According to LDA, HfIr2In [P4/mmm, #123] has a calculated E_gap of 0.0 eV.
According to PBEsol, Cs2TeCl4I2 [I4/mmm, #139] has an elastic modulus C33 of 12.09 GPa, an elastic modulus C44 of 5.85 GPa, a highest Gamma-point phonon wavenumber of the calculated cell of 258.3 cm⁻¹, a ν_VRH of 0.303, a longitudinal sound velocity vl (polycrystalline) of 2.086 km/s and a speed of sound (shear waves, polycrystal) of 1.110 km/s.
At the HISS level, Ir2Ni [P-3m1, #164] (-1% [11-20] uniaxial strain) shows a V/N of 13 Å3/atom.
At the PBEsol level, monoclinic Gd2O3 [C2/m, #12] shows an average first-shell bond length around the Gd site of 2.351 angstrom.